DFT results

Crystal  Symmetry  System  Theory  Result
scandium carbide Sc2C  R-3m, #166  -  a learned potential, on slabs that it relaxed and DFT didn't  mean surface energy of the equilibrium shape, from slabs that a learned potential relaxed and DFT didn't 1.41 J/m²; share of the equilibrium shape on its main form of face, from slabs that a learned potential relaxed and DFT didn't 76 %; flatness of the equilibrium shape, from slabs that a learned potential relaxed and DFT didn't 1.28; elongation of the equilibrium shape, from slabs that a learned potential relaxed and DFT didn't 1; sphericity of the equilibrium shape, from slabs that a learned potential relaxed and DFT didn't 0.85
K2Si2O5  Ibam, #72  -  a learned potential, on slabs that it relaxed and DFT didn't  mean surface energy of the equilibrium shape, from slabs that a learned potential relaxed and DFT didn't 0.64 J/m²; share of the equilibrium shape on its main form of face, from slabs that a learned potential relaxed and DFT didn't 52 %; flatness of the equilibrium shape, from slabs that a learned potential relaxed and DFT didn't 1.08; elongation of the equilibrium shape, from slabs that a learned potential relaxed and DFT didn't 2.27; sphericity of the equilibrium shape, from slabs that a learned potential relaxed and DFT didn't 0.83
K2Zn3Sb3  P63/mcm  face: (0 0 1)  a learned potential, on slabs that it relaxed and DFT didn't  mean surface energy of the equilibrium shape, from slabs that a learned potential relaxed and DFT didn't 0.31 J/m²; share of the equilibrium shape on its main form of face, from slabs that a learned potential relaxed and DFT didn't 71 %; flatness of the equilibrium shape, from slabs that a learned potential relaxed and DFT didn't 1.07; elongation of the equilibrium shape, from slabs that a learned potential relaxed and DFT didn't 1; sphericity of the equilibrium shape, from slabs that a learned potential relaxed and DFT didn't 0.94; share of the equilibrium shape on {001}, from slabs that a learned potential relaxed and DFT didn't 11 %
LiNi4O8  C2/m  -  a learned potential, on slabs that it relaxed and DFT didn't  mean surface energy of the equilibrium shape, from slabs that a learned potential relaxed and DFT didn't 0.83 J/m²; share of the equilibrium shape on its main form of face, from slabs that a learned potential relaxed and DFT didn't 54 %; flatness of the equilibrium shape, from slabs that a learned potential relaxed and DFT didn't 3.36; elongation of the equilibrium shape, from slabs that a learned potential relaxed and DFT didn't 1.02; sphericity of the equilibrium shape, from slabs that a learned potential relaxed and DFT didn't 0.72